According to r²SCAN+rVV10, rhombohedral NiGaS2Cl (space group No. 160) has a rigidity modulus of 25 GPa and a modulus of elasticity of 62 GPa.

According to r²SCAN, K2(NO2)(NO3) (space group Pmc21) has a net spin moment of 0.0 Bohr magnetons per atom.